compound & space group & functional & result & expt. \\
\hline
Zn4SeTe3 & P-4m2 & r²SCAN & mass density 5.551 g/cm^3; average nearest-neighbour interatomic distance 2.585 Å; unit cell dimension a 4.254 Å; c lattice constant 11.96 Å; ⟨d$_{NN}$⟩ (Zn site, 4-fold coordination) 2.601 Å & - \\
orthorhombic As$_{2}$Se$_{3}$ & Pnma, no. 62 & MN15 & calculated band gap E$_{g}$ 2.31 eV & As2Se3 (amorphous): optical gap 1.76 eV (298 K, Tauc gap) \\